Br4MoO [I4], F_{O} defect, 1 of 5 replaced
functional: r2SCAN+rVV10
substitution energy E_sub: -0.58 eV

WMo2CrN4 [P-6m2], P substituting for N (next to 3 Mo and 3 W), 1 in 16
functional: DFT-PBEsol
substitution energy E_sub: 2.55 eV

MoO12Y6 [R-3], Hf_{Y} defect, 1 of 12 replaced
functional: DFT-HSE06
remark: doubtful: two programs disagree under PBEsol
substitution energy E_sub: -0.37 eV

Hf3S2Te4 [P3m1], I_{Te} defect (site 1 of 4), 1 of 16 replaced
functional: HSE06+D3(BJ)
substitution energy E_sub: -0.46 eV

AgAl4Ni3 [P4/mmm], Co_{Ni} defect (site 1 of 2), 1 of 12 replaced
functional: r2SCAN+rVV10
remark: doubtful: it includes the strain energy of another functional's geometry
substitution energy E_sub: 0.43 eV

LN-type O3SnZn, Ir_{Sn} defect, 1 of 8 replaced
functional: DFT (LDA)
remark: doubtful: it includes the strain energy of another functional's geometry
substitution energy E_sub: 3.91 eV

Al2Au4Mn [I4/mmm], Cu_{Mn} defect, 1 of 4 replaced
functional: DFT-HSE06
remark: doubtful: it includes the strain energy of another functional's geometry
substitution energy E_sub: 0.39 eV

CdMg2O5Zn2 [I-4m2], Sb_{Cd} defect, 1 of 5 replaced
functional: PET-OMat-S+D3(BJ) (machine-learned potential)
substitution energy E_sub: 0.93 eV

AlMg5Pt6 [Immm], Ni_{Pt} defect (13-fold site), 1 of 12 replaced
functional: rev-vdW-DF2
remark: doubtful: it includes the strain energy of another functional's geometry
substitution energy E_sub: 1.22 eV

CuGe2Ni5 [Pbam], Si_{Ge} defect, 1 of 8 replaced
functional: MACE-MPA-0 (machine-learned potential)
substitution energy E_sub: -0.59 eV

Ca2NNiPt [P4/mmm], Pd_{Pt} defect, 1 of 6 replaced
functional: r2SCAN+SOC
substitution energy E_sub: 0.34 eV

Pt2W [Immm], Si_{W} defect, 1 of 9 replaced
functional: PET-MAD-S 1.6 (machine-learned potential)
substitution energy E_sub: 0.41 eV